Calculations on a Mg substitutional in Si-I (charge 0, spin 1, about C3v symmetry, nucleus: Si with 3 Si at 2.33 Å and 1 Mg at 2.49 Å, 4.18 Å from the atom with the most spin) with PBEsol on HSE06 geometries (remark: rough, as it's sensitive to the k-mesh; the isotropic part lacks core polarization) yield an isotropic ²⁹Si hyperfine parameter A$_{iso}$ of 3.95 MHz and an anisotropic part b of the silicon-29 hyperfine interaction (where A∥ = a + 2b) of 0.44 MHz.